Relaxed structures from a DFT study of interstitial Cu near the interface of amorphous Al2O3 on amorphous InGa3Zn2O8

They can include metastable forms and reference structures, such as a clean host or a free molecule. Learned potentials proposed many of the starting structures, and made any amorphous part.

A periodic cell (Al52CuGa30In10O158Zn20, charge +3), relaxed in HSE06:
271
Lattice="11 0 0 0 11 0 0 0 25.3497" pbc="T T T"
O 7.79 9.294 0.135
Ga 8.273 3.784 0.167
O 0.279 9.931 0.264
In 2.509 3.856 0.433
Zn 7.119 0.147 0.475
Zn 3.614 0.656 0.629
Ga 9.551 9.196 0.784
Ga 5.57 5.117 0.955
O 3.744 5.512 1.002
O 6.402 6.95 0.972
Ga 3.134 7.264 1.049
O 8.817 5.631 1.077
O 5.782 3.16 1.178
In 10.918 6.12 1.176
O 1.35 7.685 1.234
O 2.988 2.268 1.67
O 3.247 10.089 1.711
O 0.283 0.928 1.821
O 8.909 3.229 1.776
Cu 8.035 7.037 1.831
Zn 10.81 2.834 1.874
Zn 1.365 10.013 1.934
O 8.949 10.466 2.126
O 6.207 0.377 2.174
O 9.7 7.734 2.218
O 0.732 4.496 2.372
Ga 6.048 2.119 2.631
O 3.944 7.745 2.678
O 5.909 5.342 2.845
Ga 5.579 7.141 3.222
O 7.235 8.017 3.162
Ga 10.18 0.295 3.251
Zn 8.202 4.235 3.273
Ga 2.813 1.982 3.449
Ga 3.851 9.889 3.415
In 7.261 10.117 3.438
O 0.293 9.733 3.619
O 4.636 2.458 3.876
O 7.29 2.569 3.897
Ga 10.517 8.03 3.903
Zn 4.697 4.482 4.023
O 0.785 6.73 3.991
O 2.754 0.295 4.074
Ga 1.247 4.814 4.127
Zn 2.636 7.187 4.239
O 10.08 1.833 4.299
O 5.421 9.767 4.331
O 1.863 3.008 4.581
O 3.09 5.346 4.666
O 8.314 5.42 4.714
O 8.665 10.769 4.852
O 3.043 8.876 4.965
Ga 8.309 1.624 5.13
O 5.553 7.239 5.141
Zn 7.727 7.208 5.053
Zn 1.583 10.229 5.12
O 9.45 8.064 5.382
Ga 5.386 2.365 5.618
O 5.769 4.166 5.736
Zn 10.716 2.804 5.907
O 0.52 4.605 5.867
Ga 4.7 8.84 5.933
O 6.644 1.115 6.023
Zn 4.755 5.915 6.364
O 8.776 2.764 6.563
In 2.421 3.78 6.599
In 7.675 4.705 6.611
O 0.481 10.176 6.647
In 9.171 9.695 6.71
O 3.967 2.334 6.784
Zn 10.781 6.098 6.854
O 4.542 10.431 6.927
O 7.106 9.171 7.1
Ga 6.304 10.806 7.329
O 1.359 7.018 7.385
O 0.951 2.378 7.486
O 9.157 5.713 7.605
O 6.24 6.063 7.635
O 3.621 5.081 7.712
O 4.224 8.032 7.702
Zn 1.432 0.478 7.841
Ga 0.838 8.669 7.802
O 8.922 0.203 8.181
O 10.087 8.662 8.37
Ga 4.457 1.89 8.496
In 8.075 2.13 8.564
Ga 3.863 9.789 8.612
O 6.149 1.135 8.663
Zn 2.891 6.68 8.722
O 7.106 3.977 8.753
In 6.175 7.824 8.794
O 2.013 9.575 8.804
O 3.193 0.682 8.909
Ga 5.374 4.84 8.885
Ga 0.386 2.721 9.267
Zn 8.819 5.09 9.388
O 9.652 3.201 9.574
O 5.502 9.696 9.551
O 0.284 0.86 9.743
O 4.512 3.303 9.652
O 1.617 3.971 9.819
O 4.833 6.301 9.944
Ga 9.485 7.889 9.909
Ga 9.613 10.97 9.919
O 7.77 7.291 9.97
Zn 1.993 0.088 10.413
O 10.057 6.245 10.454
Zn 6.292 0.21 10.568
O 8.211 1.038 10.599
O 2.053 6.951 10.567
Ga 3.091 3.373 10.831
O 9.816 9.449 10.972
In 0.754 5.412 11.225
O 3.036 9.77 11.28
O 2.46 1.775 11.49
In 9.199 2.61 11.747
Zn 7.882 6.342 11.788
Ga 4.485 6.367 11.772
Ga 2.211 8.279 11.874
O 5.341 1.015 12.047
O 3.577 4.687 12.03
O 0.024 3.566 12.072
O 8.185 4.454 12.102
O 6.106 6.948 12.396
Zn 3.743 0.086 12.541
O 10.334 1.06 12.802
Ga 1.113 1.548 12.791
O 3.508 7.465 12.948
Ga 9.895 9.102 12.858
O 8.524 7.867 12.97
O 0.662 8.341 12.983
O 0.71 5.671 13.306
Ga 6.213 1.869 13.39
O 2.02 0.052 13.464
Ga 6.768 8.276 13.541
O 8.06 2.117 13.608
O 6.016 3.678 13.657
Zn 4.14 4.146 13.769
Al 7.845 4.106 13.817
O 6.585 10.068 13.765
Al 0.203 4.087 13.862
O 1.415 2.799 14.03
Al 0.756 7.091 14.286
O 9.748 10.043 14.432
Ga 9.486 0.955 14.58
O 9.562 4.038 14.568
O 7.536 5.625 14.782
Al 3.783 7.516 14.792
O 4.244 5.728 14.999
O 5.555 1.385 15.101
O 5.807 7.638 15.078
O 3.439 9.322 15.056
Al 2.074 10.495 15.108
O 2.146 6.845 15.28
O 10.381 7.316 15.327
Al 6.522 10.874 15.303
O 3.348 3.461 15.511
Al 5.915 5.818 15.612
Al 8.817 6.529 15.706
Al 1.56 2.538 15.803
O 0.873 4.324 15.828
O 8.11 0.411 15.899
O 10.601 1.929 15.873
Al 2.581 5.162 15.857
Al 10.009 9.028 15.944
O 2.371 0.97 16.02
O 0.757 9.678 15.998
Al 4.862 2.731 16.149
O 8.317 8.245 16.068
Al 9.903 3.599 16.352
O 5.894 4.158 16.462
O 5.807 9.839 16.509
Al 6.648 8.243 16.713
Al 4.144 9.378 16.694
O 9.097 5.226 16.918
O 8.207 2.92 16.955
O 4.154 7.673 17.012
O 6.774 6.404 17.164
Al 7.414 4.468 17.333
Al 8.086 1.256 17.454
O 4.435 1.987 17.648
O 2.674 5.325 17.607
O 3.026 10.227 17.636
O 1.677 2.598 17.74
Al 1.27 9.664 17.714
Al 2.817 1.059 17.881
O 10.294 9.165 18.041
Al 2.983 7.001 18.138
O 10.476 3.524 18.164
O 1.528 8.002 18.192
O 6.66 0.68 18.335
Al 1.323 4.351 18.368
O 6.946 8.582 18.44
O 1.038 0.232 18.542
O 9.48 0.844 18.461
Al 0.053 1.826 18.474
O 0.286 5.784 18.664
Al 9.6 5.112 18.881
Al 7.378 6.891 18.898
Al 10.875 7.518 18.869
O 9.13 6.918 19.024
O 7.632 4.841 19.059
Al 5.256 1.628 19.199
Al 6.502 10.125 19.332
Al 9.56 10.272 19.313
O 3.533 0.99 19.649
O 4.889 9.398 19.738
O 3.6 6.816 19.772
O 6.037 3.018 20.137
O 2.011 4.231 20.102
O 6.145 6.528 20.148
O 0.595 1.905 20.184
O 8.058 10.055 20.218
Al 1.109 0.171 20.427
Al 6.369 4.776 20.502
O 5.854 0.556 20.64
O 9.92 4.762 20.604
O 0.274 7.678 20.599
O 2.266 9.777 20.614
Al 5.026 7.868 20.687
O 10.555 10.365 20.728
Al 3.915 10.561 20.657
Al 3.042 5.522 20.822
Al 1.329 3.032 21.249
Al 0.078 6.019 21.3
Al 6.679 1.938 21.459
Al 1.831 8.191 21.511
O 4.481 4.758 21.563
O 1.797 6.25 21.829
O 6.28 8.645 21.818
Al 7.712 9.581 21.889
O 8.365 2.345 22.005
O 7.373 4.868 22.017
O 3.679 8.066 21.957
Al 9.166 4.203 22.145
O 1.105 0.428 22.237
O 2.741 2.496 22.26
O 0.218 3.668 22.423
Al 10.74 10.212 22.537
O 4 10.95 22.487
Al 4.199 3.405 22.659
O 10.002 6.061 22.683
O 9.23 9.086 22.669
O 5.697 2.469 22.84
O 7.226 0.059 22.921
Al 2.554 0.858 23.022
O 0.915 8.854 23.028
Al 6.751 5.727 23.425
Al 9.437 7.49 23.439
Al 8.523 1.315 23.455
Al 5.479 10.767 23.462
Al 4.251 7.989 23.577
O 10.046 0.482 23.873
O 5.36 6.686 23.925
O 7.812 7.051 23.908
O 9.299 3.92 24.014
Al 0.061 3.921 24.113
O 5.372 9.2 24.31
O 4.084 3.447 24.431
O 2.135 0.637 24.691
Al 5.763 2.609 24.719
O 2.89 8.011 24.703
O 6.648 4.502 24.767
Al 6.639 8.024 24.826
Al 1.074 8.429 24.781
O 5.268 0.829 24.899
O 7.626 1.937 24.885
O 1.001 5.124 24.992
O 10.335 7.739 24.953
Al 0.407 0.796 25.221
O 0.454 2.611 25.227

A periodic cell (Al52CuGa30In10O158Zn20, charge +2, net moment 1 μB), relaxed in HSE06:
271
Lattice="11 0 0 0 11 0 0 0 25.3497" pbc="T T T"
Ga 8.402 3.919 0.099
O 7.84 9.332 0.139
O 0.324 10.041 0.231
In 2.516 3.904 0.301
Zn 7.215 0.201 0.521
Zn 3.631 0.763 0.639
Ga 9.601 9.243 0.816
Ga 5.599 5.18 0.949
O 8.991 5.595 0.864
O 6.347 7.005 0.911
O 3.76 5.532 0.967
Ga 3.208 7.299 1.009
O 5.786 3.191 1.169
In 10.98 6.239 1.22
O 1.436 7.826 1.231
O 2.971 2.372 1.639
Zn 10.842 3.007 1.649
O 0.279 1.114 1.68
O 8.897 3.114 1.675
O 3.31 10.195 1.713
Cu 8.079 6.976 1.768
Zn 1.447 9.941 1.845
O 8.961 10.54 2.13
O 6.237 0.377 2.188
O 9.797 7.835 2.241
O 0.678 4.576 2.385
Ga 6.06 2.132 2.609
O 3.992 7.8 2.634
O 5.931 5.397 2.839
Ga 10.252 0.454 3.084
Zn 8.348 4.056 3.229
Ga 5.609 7.189 3.264
O 7.299 7.965 3.287
Ga 2.801 2.063 3.413
Ga 3.867 9.963 3.425
O 0.367 9.905 3.536
In 7.276 10.087 3.459
O 4.637 2.509 3.844
Ga 10.729 8.17 3.835
O 7.291 2.52 3.907
O 0.912 6.799 3.919
Zn 4.714 4.527 3.984
O 2.816 0.396 4.092
Ga 1.238 4.861 4.111
Zn 2.789 7.185 4.22
O 10.034 1.798 4.321
O 5.421 9.773 4.353
O 1.788 3.012 4.564
O 8.458 5.228 4.676
O 3.071 5.293 4.663
Zn 8.266 7.057 4.717
O 2.969 8.952 4.922
O 8.577 10.706 4.957
O 5.191 7.228 5.109
Zn 1.586 10.368 5.101
Ga 8.291 1.567 5.162
O 9.742 8.051 5.402
Ga 5.368 2.389 5.585
O 5.773 4.186 5.715
O 0.494 4.66 5.843
Zn 10.687 2.856 5.871
Ga 4.596 8.842 5.925
O 6.605 1.145 6.056
Zn 4.718 5.892 6.379
O 8.76 2.76 6.562
In 2.4 3.808 6.555
In 7.647 4.713 6.593
O 0.512 10.222 6.648
In 9.146 9.669 6.726
O 3.953 2.359 6.763
Zn 10.752 6.192 6.776
O 4.506 10.423 6.944
O 7.104 9.183 7.193
Ga 6.271 10.804 7.311
O 1.349 7.038 7.395
O 0.928 2.418 7.472
O 9.127 5.76 7.547
O 6.209 6.059 7.638
O 3.591 5.067 7.734
O 4.177 8.043 7.741
Zn 1.43 0.523 7.826
Ga 0.851 8.704 7.775
O 8.94 0.217 8.185
O 10.094 8.668 8.359
Ga 4.439 1.895 8.471
In 8.053 2.124 8.547
Ga 3.838 9.78 8.639
O 6.122 1.119 8.672
O 7.095 3.977 8.741
Zn 2.871 6.689 8.718
In 6.16 7.834 8.778
O 3.161 0.702 8.901
Ga 5.357 4.838 8.889
O 1.99 9.573 8.852
Ga 0.362 2.735 9.25
Zn 8.819 5.103 9.327
O 9.629 3.216 9.562
O 5.454 9.678 9.603
O 4.506 3.289 9.656
O 0.269 0.883 9.757
O 1.605 3.955 9.843
Ga 9.476 7.887 9.888
Ga 9.604 10.978 9.918
O 4.832 6.291 9.958
O 7.762 7.284 9.96
Zn 1.966 0.079 10.404
O 10.054 6.238 10.425
Zn 6.259 0.205 10.565
O 8.192 1.037 10.601
O 2.061 6.931 10.59
Ga 3.084 3.35 10.835
O 9.805 9.445 10.962
In 0.74 5.401 11.217
O 3.005 9.776 11.308
O 2.459 1.755 11.52
In 9.172 2.606 11.733
Zn 7.857 6.325 11.763
Ga 4.464 6.355 11.774
Ga 2.205 8.269 11.883
O 3.571 4.665 12.036
O 5.327 0.997 12.069
O 10.991 3.557 12.07
O 8.163 4.443 12.118
O 6.09 6.92 12.409
Zn 3.708 0.094 12.557
O 10.312 1.051 12.802
Ga 1.094 1.524 12.802
Ga 9.878 9.082 12.84
O 3.498 7.453 12.965
O 8.509 7.848 12.96
O 0.644 8.317 12.979
O 0.705 5.642 13.304
Ga 6.205 1.843 13.408
O 1.986 0.033 13.496
Ga 6.755 8.247 13.547
O 8.05 2.1 13.62
O 6.004 3.65 13.685
Al 0.168 4.066 13.848
Zn 4.132 4.128 13.771
Al 7.829 4.088 13.83
O 6.58 10.038 13.786
O 1.382 2.788 14.037
Al 0.744 7.065 14.274
O 9.739 10.02 14.419
Ga 9.468 0.938 14.578
O 9.546 4.035 14.582
O 7.516 5.6 14.8
Al 3.771 7.497 14.813
O 4.232 5.705 15.008
O 5.546 1.356 15.119
O 5.807 7.612 15.095
O 3.42 9.305 15.067
Al 2.042 10.462 15.138
O 2.126 6.82 15.276
O 10.363 7.28 15.306
Al 6.51 10.844 15.322
O 3.33 3.435 15.509
Al 5.9 5.791 15.633
Al 8.81 6.487 15.719
Al 1.52 2.513 15.81
Al 2.564 5.137 15.847
O 8.105 0.373 15.908
O 10.578 1.914 15.869
O 0.852 4.299 15.866
Al 9.993 8.988 15.912
O 2.33 0.947 16.031
O 0.719 9.638 16.032
O 8.319 8.212 16.084
Al 4.842 2.705 16.156
Al 9.886 3.582 16.373
O 5.874 4.13 16.491
O 5.793 9.806 16.527
Al 6.648 8.215 16.728
Al 4.125 9.357 16.708
O 8.19 2.886 16.946
O 9.081 5.198 16.936
O 4.122 7.646 16.985
O 6.764 6.374 17.184
Al 7.409 4.433 17.349
Al 8.081 1.226 17.462
O 4.396 1.936 17.639
O 2.66 5.315 17.59
O 2.969 10.183 17.626
O 1.645 2.575 17.748
Al 1.213 9.61 17.764
Al 2.772 1.015 17.882
Al 2.968 6.981 18.131
O 10.307 9.118 18.132
O 10.431 3.49 18.208
O 6.651 0.644 18.33
Al 1.321 4.336 18.346
O 1.503 7.95 18.256
O 9.477 0.831 18.474
Al 0.04 1.816 18.515
O 6.965 8.548 18.452
O 1.017 0.22 18.56
O 0.257 5.716 18.711
Al 7.375 6.854 18.915
Al 9.581 5.061 18.98
Al 10.865 7.445 18.991
O 7.621 4.764 19.084
O 9.114 6.859 19.089
Al 5.219 1.561 19.176
Al 6.5 10.08 19.345
Al 9.577 10.266 19.336
O 3.493 0.931 19.646
O 3.639 6.8 19.734
O 4.863 9.357 19.66
O 2.103 4.224 20.03
O 6.011 2.927 20.121
O 6.124 6.47 20.116
O 0.612 1.92 20.223
O 8.072 10.077 20.216
Al 1.135 0.166 20.441
Al 6.263 4.716 20.482
O 5.797 0.463 20.605
Al 5.043 7.847 20.636
O 2.243 9.737 20.599
O 0.266 7.514 20.721
O 10.574 10.367 20.748
Al 3.911 10.487 20.656
O 9.84 4.739 20.756
Al 3.102 5.512 20.781
Al 1.492 3.029 21.203
Al 6.633 1.807 21.429
O 4.536 4.701 21.474
Al 0.224 5.801 21.526
Al 1.843 8.152 21.527
O 6.344 8.6 21.69
O 8.328 2.25 21.892
O 1.967 6.278 21.857
O 3.729 8.139 21.906
Al 7.745 9.551 21.876
Al 8.876 3.997 22.035
O 7.28 4.829 21.998
O 1.149 0.429 22.242
O 2.872 2.426 22.174
O 0.666 4.024 22.343
O 4.03 10.907 22.492
Al 4.27 3.382 22.624
Al 10.767 10.22 22.55
O 9.264 9.073 22.67
O 5.742 2.425 22.825
O 7.226 0.06 22.863
Al 2.612 0.851 23.007
O 10.304 6.042 23.015
O 0.951 8.876 23.027
Al 8.53 1.32 23.434
Al 6.745 5.75 23.411
Al 9.511 7.499 23.494
Al 4.289 8 23.528
Al 5.5 10.795 23.494
O 10.07 0.529 23.819
O 9.322 3.788 23.795
O 5.333 6.651 23.811
O 7.838 7.071 23.849
Al 0.056 4.322 23.941
O 5.447 9.19 24.241
O 4.141 3.479 24.377
O 2.174 0.753 24.675
Al 5.824 2.632 24.726
O 6.708 4.517 24.746
O 2.943 8.069 24.672
O 7.64 1.932 24.844
Al 6.7 8.056 24.841
Al 1.122 8.501 24.777
O 5.284 0.857 24.91
O 0.492 2.819 25.033
O 1.072 5.304 25.024
O 10.372 7.855 24.996
Al 0.438 0.947 25.146

A periodic cell (Al52CuGa30In10O158Zn20, charge +1), relaxed in HSE06:
271
Lattice="11 0 0 0 11 0 0 0 25.3497" pbc="T T T"
Ga 8.373 3.68 0.033
O 9.569 5.159 0.223
O 7.886 9.352 0.169
In 2.467 3.878 0.261
O 0.337 10.049 0.275
Zn 7.288 0.197 0.522
Zn 3.619 0.794 0.66
Ga 5.592 5.093 0.92
O 6.37 6.975 0.942
Ga 9.609 9.154 0.942
O 3.78 5.485 0.987
Cu 8.183 6.252 0.972
Ga 3.263 7.269 0.964
O 5.761 3.129 1.136
O 1.51 7.859 1.227
In 0.108 6.25 1.259
O 2.959 2.399 1.646
O 0.221 1.184 1.706
Zn 10.682 3.073 1.724
O 3.352 10.231 1.746
O 8.707 3.186 1.772
Zn 1.498 9.905 1.85
O 6.283 0.369 2.172
O 8.996 10.516 2.18
O 9.906 7.762 2.289
O 0.638 4.587 2.438
O 4.116 7.77 2.538
Ga 6.052 2.107 2.605
O 6.06 5.297 2.812
Ga 10.286 0.446 3.114
Ga 5.781 7.168 3.061
Zn 8.031 4.171 3.261
Ga 2.79 2.119 3.423
O 7.324 8.059 3.356
O 0.43 9.928 3.549
Ga 3.905 10.063 3.461
In 7.3 10.099 3.492
O 4.638 2.535 3.835
Ga 10.877 8.164 3.835
O 1.099 6.833 3.895
O 7.212 2.493 3.989
Zn 4.758 4.563 3.985
O 2.821 0.461 4.116
Ga 1.271 4.913 4.127
Zn 3.008 7.18 4.167
O 10.044 1.796 4.338
Zn 8.46 7.059 4.429
O 5.44 9.918 4.417
O 1.753 3.031 4.581
O 3.115 5.248 4.684
O 8.539 5.246 4.702
O 3.01 8.99 4.872
O 5.111 7.229 4.977
O 8.599 10.716 5.001
Zn 1.632 10.382 5.117
Ga 8.335 1.585 5.197
O 9.876 8.004 5.407
Ga 5.459 2.432 5.553
O 5.833 4.238 5.7
Zn 10.717 2.931 5.828
O 0.524 4.731 5.852
Ga 4.644 8.86 5.879
O 6.671 1.204 6.161
Zn 4.764 5.954 6.358
In 2.445 3.844 6.53
O 8.803 2.816 6.566
In 7.695 4.798 6.6
O 4.015 2.396 6.73
Zn 10.742 6.276 6.724
In 9.143 9.619 6.711
O 0.581 10.241 6.68
O 4.527 10.433 6.949
O 7.106 9.179 7.21
Ga 6.292 10.81 7.328
O 1.36 7.052 7.435
O 0.948 2.473 7.46
O 9.171 5.797 7.604
O 6.233 6.082 7.638
O 3.64 5.089 7.722
O 4.211 8.04 7.69
Zn 1.443 0.592 7.786
Ga 0.886 8.727 7.799
O 8.922 0.211 8.16
Ga 4.437 1.892 8.437
O 10.114 8.691 8.36
In 8.037 2.128 8.506
Ga 3.852 9.766 8.608
O 6.108 1.108 8.713
O 7.094 3.985 8.741
Zn 2.888 6.698 8.71
In 6.164 7.839 8.783
O 3.135 0.708 8.859
Ga 5.35 4.838 8.863
O 2.042 9.496 8.932
Ga 0.359 2.741 9.231
Zn 8.842 5.079 9.345
O 9.623 3.199 9.56
O 4.492 3.278 9.641
O 5.431 9.663 9.625
O 0.271 0.877 9.721
O 1.602 3.945 9.858
O 4.829 6.288 9.949
Ga 9.482 7.872 9.863
Ga 9.598 10.977 9.886
O 7.762 7.301 9.973
Zn 1.97 0.053 10.376
O 10.062 6.242 10.449
Zn 6.24 0.21 10.573
O 8.19 1.026 10.594
O 2.112 6.903 10.631
Ga 3.085 3.324 10.832
O 9.803 9.441 10.94
In 0.751 5.391 11.222
O 2.984 9.788 11.366
O 2.449 1.732 11.526
In 9.156 2.596 11.718
Zn 7.823 6.322 11.752
Ga 4.416 6.351 11.759
Ga 2.198 8.268 11.904
O 3.563 4.643 12.039
O 5.31 0.991 12.089
O 10.964 3.559 12.071
O 8.138 4.436 12.113
O 6.051 6.909 12.406
Zn 3.684 0.103 12.593
O 10.297 1.052 12.796
Ga 1.082 1.504 12.81
Ga 9.852 9.062 12.801
O 3.476 7.438 12.995
O 8.472 7.843 12.955
O 0.618 8.298 12.979
O 0.715 5.619 13.311
Ga 6.187 1.833 13.428
O 1.961 0.028 13.543
Ga 6.714 8.231 13.545
O 8.033 2.089 13.623
O 5.986 3.64 13.7
Al 0.147 4.051 13.844
Zn 4.111 4.123 13.782
Al 7.81 4.084 13.825
O 6.539 10.019 13.807
O 1.364 2.777 14.04
Al 0.729 7.044 14.271
O 9.705 10.013 14.372
Ga 9.439 0.934 14.565
O 9.523 4.037 14.58
O 7.487 5.589 14.8
Al 3.742 7.483 14.842
O 4.203 5.689 15.031
O 5.525 1.343 15.138
O 5.782 7.595 15.107
O 3.376 9.286 15.106
Al 2.004 10.449 15.185
O 2.094 6.804 15.301
O 10.325 7.264 15.274
Al 6.48 10.824 15.343
O 3.304 3.419 15.522
Al 5.875 5.772 15.644
Al 8.782 6.468 15.723
O 10.548 1.906 15.85
Al 1.484 2.503 15.82
Al 9.951 8.976 15.835
O 8.088 0.343 15.914
O 0.824 4.282 15.872
Al 2.534 5.118 15.868
O 2.287 0.943 16.062
O 8.301 8.202 16.093
O 0.647 9.639 16.066
Al 4.809 2.686 16.176
Al 9.861 3.565 16.372
O 5.846 4.11 16.505
O 5.756 9.783 16.544
Al 6.622 8.195 16.737
Al 4.085 9.336 16.75
O 8.165 2.86 16.938
O 9.048 5.178 16.936
O 4.094 7.621 17.006
O 6.747 6.354 17.188
Al 7.385 4.401 17.359
Al 8.059 1.203 17.472
O 2.639 5.287 17.613
O 2.908 10.17 17.632
O 4.357 1.915 17.655
O 1.609 2.574 17.779
Al 1.148 9.598 17.812
Al 2.724 1.004 17.912
Al 2.933 6.96 18.15
O 10.394 3.476 18.213
O 10.306 9.108 18.25
O 6.624 0.621 18.331
O 1.481 7.938 18.276
Al 1.282 4.333 18.373
O 9.454 0.827 18.493
O 6.938 8.52 18.461
O 0.984 0.227 18.601
Al 0.01 1.819 18.571
O 0.214 5.725 18.639
Al 7.344 6.827 18.93
Al 9.563 5.055 18.965
Al 10.836 7.434 19.026
O 7.599 4.721 19.092
O 9.077 6.835 19.115
Al 5.181 1.533 19.192
Al 6.461 10.048 19.348
Al 9.554 10.277 19.389
O 4.812 9.316 19.63
O 3.441 0.907 19.663
O 3.592 6.778 19.756
O 1.989 4.26 20.097
O 6.077 6.421 20.101
O 5.977 2.862 20.152
O 8.033 10.079 20.222
O 0.57 1.933 20.28
Al 1.117 0.173 20.483
Al 6.22 4.66 20.483
O 5.717 0.393 20.581
Al 5.016 7.818 20.622
O 2.203 9.722 20.616
O 9.876 4.705 20.726
Al 3.885 10.454 20.666
Al 3.058 5.508 20.821
O 0.253 7.459 20.754
O 10.54 10.395 20.805
Al 1.397 3.063 21.3
O 4.5 4.666 21.447
Al 6.61 1.667 21.47
Al 0.221 5.761 21.602
Al 1.819 8.144 21.556
O 8.306 2.193 21.738
O 6.339 8.564 21.653
Al 8.843 3.938 21.915
O 1.961 6.287 21.93
O 3.724 8.154 21.899
Al 7.704 9.571 21.89
O 7.277 4.819 21.977
O 2.829 2.436 22.187
O 1.144 0.419 22.277
O 0.616 4.062 22.476
O 4 10.898 22.518
Al 4.252 3.366 22.614
Al 10.738 10.238 22.6
O 9.221 9.084 22.703
O 7.135 0.095 22.789
O 5.73 2.417 22.822
Al 2.597 0.866 23.036
O 10.181 6.006 23.026
O 0.916 8.872 23.048
Al 8.705 1.594 23.405
Al 6.729 5.735 23.397
Al 9.481 7.514 23.527
Al 4.308 7.939 23.507
Al 5.479 10.756 23.506
O 9.268 3.458 23.623
O 5.249 6.518 23.746
O 10.083 0.567 23.841
O 7.794 7.078 23.898
Al 10.868 4.452 24.095
O 5.476 9.128 24.234
O 4.124 3.445 24.37
O 2.965 8.073 24.648
O 2.148 0.838 24.706
Al 5.77 2.578 24.701
O 6.728 4.48 24.725
O 7.642 1.901 24.835
Al 1.13 8.515 24.795
O 5.267 0.819 24.913
Al 6.748 8.109 24.946
O 1.178 5.368 24.995
O 10.375 7.849 25.02
O 0.38 2.883 25.123
Al 0.412 0.995 25.208
